Simulation summary

With HSE06 ΔSCF on r²SCAN+rVV10 geometries, we obtain for a Cl atom (in Cl3Zr; bonded to Zr; accepting an H bond from O; one of 3 alike) of the adsorbed product of the step O-SiMe3* + ZrCl4 → O-ZrCl3* + SiMe3Cl (earlier: SiMe3(NMe2) binds at O-H and loses NMe2 as HNMe2) on α-cristobalite SiO2(101) surface with 4.9 single silanol groups per nm² (surface concentration Γ = 0.61 nm⁻²) (remark: not checked against measurements; the product may have lower forms) a core-level Cl 2p3/2 binding-energy shift (relative to Cl bonded to Zr in gaseous ZrCl4) of -1.24 eV.